DFT results

## MoTi8 (I4/mmm)
DFT (r2SCAN) results
DOS within ~0.2 eV of E_F: 1.869 states/eV per atom

## NbW (Cmmm), under 10 GPa
DFT-PBEsol results
DOS within ~0.2 eV of E_F: 0.551 states/eV per atom
mean magnitude of the group velocity on the Fermi surface: 8.353 10⁵ m/s
free-carrier plasma energy averaged over all directions: 8.521 eV
orientationally averaged ρλ figure of merit: 6.450 10⁻¹⁶ Ω m²

## TaRhPt (P63/mmc)
DFT-PBEsol results
DOS within ~0.2 eV of E_F: 0.469 states/eV per atom
modulus of rigidity (Hill average): 80.03 GPa
VRH-averaged elastic modulus E: 219.0 GPa
elastic tensor component C11: 430.2 GPa
elastic tensor component C12: 244.0 GPa
elastic tensor component C13: 169.1 GPa

## CuNb2Sb3 (P-4m2)
DFT (r2SCAN) results
DOS within ~0.2 eV of E_F: 0.551 states/eV per atom

## Nb2Ag (P4/nmm)
DFT (r2SCAN) results
DOS within ~0.2 eV of E_F: 0.767 states/eV per atom
free-carrier plasma energy averaged over all directions: 4.574 eV
basal-plane Drude plasma energy ħω_p: 4.631 eV
ω_p ∥ c: 4.456 eV
orientationally averaged ρλ figure of merit: 11.59 10⁻¹⁶ Ω m²
basal-plane ρλ: 10.85 10⁻¹⁶ Ω m²

## Cu2AuIn2 (P3m1), at the lattice parameters of Ni2AuIn2
SG4 results
DOS within ~0.2 eV of E_F: 0.245 states/eV per atom

## Ag5Al (P4/mmm)
AM05 results
DOS within ~0.2 eV of E_F: 0.285 states/eV per atom

## LaZnInGa2 (Imm2)
BLYP results
DOS within ~0.2 eV of E_F: 0.330 states/eV per atom

## Ga2SbS4 (I4/m), +2.4% biaxial strain in (001), no Poisson relaxation
DFT (r2SCAN) results
remark: doubtful: a missing or small moment may come from starting with too little spin, or none
DOS within ~0.2 eV of E_F: 0.693 states/eV per atom

## AuYO2 (P63/mmc)
DFT-PBEsol results
DOS within ~0.2 eV of E_F: 0.131 states/eV per atom

## MoCu3 (P63/mmc)
AM05 results
DOS within ~0.2 eV of E_F: 0.779 states/eV per atom

## TiIrSi2 (Pmc2_1)
MS2 results
DOS within ~0.2 eV of E_F: 0.577 states/eV per atom

## YZrB4 (Immm)
hybrid DFT (HSE06) results
DOS within ~0.2 eV of E_F: 0.167 states/eV per atom

## BaIr2Cu (R3m), -1.2% (0001) biaxial strain
HSE12s+SOC results
DOS within ~0.2 eV of E_F: 0.763 states/eV per atom
mean magnitude of the group velocity on the Fermi surface: 3.051 10⁵ m/s
elastic strain energy: 6.976 meV/atom
⟨σ_∥⟩ (tension positive): -4.192 GPa

## L12 NbIr3
AM05 results
DOS within ~0.2 eV of E_F: 0.400 states/eV per atom
mean magnitude of the group velocity on the Fermi surface: 6.023 10⁵ m/s

## Sc2ZnAl (P4/mmm), +3% biaxial strain in (110), no Poisson relaxation
SG4 results
DOS within ~0.2 eV of E_F: 0.668 states/eV per atom
mean magnitude of the group velocity on the Fermi surface: 3.472 10⁵ m/s
elastic strain energy: 19.56 meV/atom
⟨σ_∥⟩ (tension positive): 5.404 GPa

## ordered PbSi0.25Ge0.75 (R3m), at the lattice parameters of Sn4SiGe3
HISS results
DOS within ~0.2 eV of E_F: 0.131 states/eV per atom

## IrCuMg4 (P4/mmm), at the lattice parameters of IrCuIn4
r²SCAN+rVV10 results
DOS within ~0.2 eV of E_F: 0.331 states/eV per atom

## Ba2SrInN (P4/mmm)
DFT (r2SCAN) results
DOS within ~0.2 eV of E_F: 1.218 states/eV per atom
free-carrier plasma energy averaged over all directions: 2.996 eV
basal-plane Drude plasma energy ħω_p: 2.811 eV
ω_p ∥ c: 3.336 eV
orientationally averaged ρλ figure of merit: 18.63 10⁻¹⁶ Ω m²
basal-plane ρλ: 21.36 10⁻¹⁶ Ω m²

## Cd4SnSe5 (I4/mmm), [110] axis strained uniaxially by +1%
DFT-PBEsol results
DOS within ~0.2 eV of E_F: 0.188 states/eV per atom
elastic strain energy: 0.555 meV/atom
tension-positive uniaxial stress: 0.850 GPa

## NaAgH3 (I4/mmm)
DFT-PBEsol results
DOS within ~0.2 eV of E_F: 0.112 states/eV per atom
modulus of rigidity (Hill average): 29.43 GPa
VRH-averaged elastic modulus E: 76.54 GPa
elastic tensor component C11: 101.9 GPa
elastic tensor component C12: 47.98 GPa
elastic tensor component C13: 41.64 GPa

## Ag4CdN2 (R-3m)
hybrid DFT (HSE06) results
DOS within ~0.2 eV of E_F: 0.131 states/eV per atom

## CuPd (P-6m2)
DFT-PBEsol results
DOS within ~0.2 eV of E_F: 0.474 states/eV per atom
mean magnitude of the group velocity on the Fermi surface: 6.258 10⁵ m/s
modulus of rigidity (Hill average): 63.93 GPa
VRH-averaged elastic modulus E: 171.9 GPa
elastic tensor component C11: 284.0 GPa
elastic tensor component C12: 141.0 GPa

## PtHg5 (Cmmm)
AM05 results
DOS within ~0.2 eV of E_F: 0.425 states/eV per atom

## Ti2Ir (I4/mmm)
hybrid DFT (HSE06) results
DOS within ~0.2 eV of E_F: 0.312 states/eV per atom
mean magnitude of the group velocity on the Fermi surface: 5.593 10⁵ m/s

## ordered Mo0.25W0.75 (P4/mmm)
DFT (LDA) results
DOS within ~0.2 eV of E_F: 0.504 states/eV per atom
mean magnitude of the group velocity on the Fermi surface: 5.560 10⁵ m/s

## IrNiCu (I4mm), under 2.5 GPa
DFT (r2SCAN) results
DOS within ~0.2 eV of E_F: 1.218 states/eV per atom
mean magnitude of the group velocity on the Fermi surface: 2.746 10⁵ m/s

## TiSe3 (Cmcm), on the lattice of TiS3
rev-vdW-DF2 results
DOS within ~0.2 eV of E_F: 0.281 states/eV per atom

## ScZrPd4Ga2 (P-6m2)
DFT-PBEsol results
DOS within ~0.2 eV of E_F: 0.634 states/eV per atom
modulus of rigidity (Hill average): 45.32 GPa
VRH-averaged elastic modulus E: 123.5 GPa
elastic tensor component C11: 222.1 GPa
elastic tensor component C12: 133.4 GPa
elastic tensor component C13: 102.5 GPa

## Sr2Mg2SiGe (P4mm), [110] axis strained uniaxially by -2.25%
DFT-PBEsol results
DOS within ~0.2 eV of E_F: 0.119 states/eV per atom
elastic strain energy: 3.484 meV/atom
tension-positive uniaxial stress: -1.976 GPa

## TiRh2Ge2 (I4/mmm), +3% (001) biaxial strain
DFT (LDA) results
DOS within ~0.2 eV of E_F: 0.753 states/eV per atom

## MgNdPtGe2 (I-4m2)
LDA+U results
DOS within ~0.2 eV of E_F: 1.069 states/eV per atom
spin polarization around the Fermi energy: 75.67 %
max. atomic spin moment m_s: 3.226 μB